crystal	space group	functional	mass density [g/cm³]	⟨d_NN⟩ [Å]	length of lattice vector a [Å]	c lattice constant [Å]	Ti-site bond length averaged over the 6 nearest neighbours [Å]
CNNbTi	P-6m2, hexagonal	r²SCAN	6.400	2.207	3.033	10.86	2.181